Computed values

We ran MACE-MPA-0 (machine-learned potential) on Ga5AlN5P (P3m1) and found that its G_H is 75.18 GPa, its Hill-averaged Young's modulus is 189.0 GPa, its elastic modulus C11 is 233.3 GPa, its elastic modulus C12 is 78.54 GPa, its elastic modulus C13 is 68.04 GPa and its elastic modulus C33 is 274.1 GPa.
When neutral antisite silicon on the carbon sublattice (next to 1 Si and 3 W) in WSiC2 (P3m1) (32-atom supercell) is calculated with PBE, the N(E) within ~0.4 eV of E_F is 0.278 states/eV per atom.
When the (11-20) surface plane of PtCuSn2 (P-3m1) (4.1 Å thick film) is calculated with PBEsol, the workfunction is 4.29 eV.
We ran PBEsol on a neutral missing molybdenum atom (site 1 of 2) in TaMoN2 (P3m1) (32-atom supercell) and found that its mean radial displacement of the defect's first coordination shell (positive outward) is 0.020 Å and its maximum host-atom displacement Δr_max is 0.127 Å.
When the (100) surface plane of anti-K2NiF4-type Ca4P2O (4.5 Å thick film) is calculated with PBE, the E_surf is 0.66 J/m².
When ZrO2 (P42/nmc) is calculated with SevenNet-l3i5 (machine-learned potential), the formation energy is -3.31 eV per atom. Measurements on ZrO2 (monoclinic, P21/c) find a formation enthalpy of -1100.6 kJ/mol (298 K).
When a neutral missing tin atom (next to 4 Sn) in ordered Ge0.125Sn0.875 (P-43m) (Sn-rich limit, 32-atom supercell) is calculated with RPBE (remark: doubtful: it includes the strain energy of another functional's geometry), the ΔE_f is 1.34 eV.
When the (001) surface plane of Au2Ni3Sn2 (C2/m) (15.1 Å thick film) is calculated with AM05, the N(E) within ~0.2 eV of E_F is 0.735 states/eV per atom.
We ran r²SCAN on CsCdI2Br (P4/mmm) and found that its mass per unit volume is 4.827 g/cm³, its mean nearest-neighbour (NN) spacing is 3.127 Å, its mean interatomic distance between bromine and its 2 nearest neighbouring atoms is 2.782 Å and its mean interatomic distance between iodine and its 2 nearest neighbouring atoms is 2.991 Å.
We ran PBEsol on the (110) surface plane of LiZn (Pm-3m) (4.3 Å thick film) and found that its N(E) within ~0.2 eV of E_F is 0.569 states/eV per atom.
We ran LDA on a two-dimensional structure of H2NiO2 (P-3m1) (number of layers: 3) and found that its magnetic moment per atom is 0.40 Bohr magnetons per atom.
We ran PBE on a boron dopant on a carbon site in Mo3CP2 (R32) (site fraction 1/4) (remark: doubtful: it includes the strain energy of another functional's geometry) and found that its substitutional energy is -0.97 eV.
When Al4Ga2NP2As3 (Cm) is calculated with r²SCAN, the mean nearest-neighbor distance d_NN(Ga) is 2.270 Å and the mean nearest-neighbor distance d_NN(Al) is 2.124 Å.
When the (010) surface of PtNiSi2 (Pmc21) (11.6 Å film) is calculated with AM05, the workfunction is 4.50 eV.
When a neutral Ca vacancy (next to 4 C, 6 Ca and 10 Si) in Ca2Si3C (R32) (24-atom cell) is calculated with PBE, the N(E) within ~0.4 eV of E_F is 0.303 states/eV per atom.
We ran r²SCAN on In4Ga4As3P5 (Amm2) and found that its directionally averaged hole effective mass (harmonic mean) is 0.159 mₑ and its mixing enthalpy with respect to Amm2 InGaAs2 and Amm2 InGaP2 is 3.736 meV per atom.